{"formula": "Co4Fe4Si3", "sg": "No. 119", "xc": "r²SCAN", "V/N [Å³ per atom]": 11}
{"formula": "VZn3O5", "sg": "No. 5", "xc": "r2SCAN+U", "remark": "the magnetic order is undecided", "magnetization M [μ_B/atom]": 0.1}